surface dissociation step CHC(C)N* + * → CHCC* + N* on Co/Si-terminated CoSi2(110) by rev-vdW-DF2 -> length of the breaking C-N bond in the transition state 2.15 Å, transition-state imaginary-mode wavenumber with immobile slab atoms, sign dropped 380 cm⁻¹, net charge on the adsorbate at the saddle point (Bader partitioning) -3.41 e, zero-point energy correction to the forward activation energy -0.07 eV